Calculations on K2SbF5 (potassium pentafluoroantimonate(III)) (space group Cmcm) with r2SCAN+rVV10 yield a calculated energy band gap of 5.25 eV.